Calculated properties

crystal	space group	system	functional	remark	net magnetic moment μ [μB per atom]
NpGa3	P4/mmm	-	HSE	not the ground state	0.0
W2Co2Ni3	Cmmm	spins parallel	LDA	-	0.4
Na3Mn2BiO6	C2/m	-	HSE	-	0.0
CoIrAl	F-43m	-	GGA-PBEsol	-	0.7
Fe7Co3PdNi3	P4mm	+3.6% shear strain between [001] and [100]	BEEF-vdW	-	1.8
V2MnIr9	P4/mmm	-	HSEsol	not the ground state	0.3
CrAu3	I4/mmm	-	r²SCAN	-	1.1
Y2TiFe3Ge4	C222	on the lattice of Y2MnFe3Ge4	vdW-DF2	-	0.3